First-principles data

LAK gives La3N2 (R-3m) a density of states within about 0.2 eV of the Fermi energy of 0.574 states/eV per atom.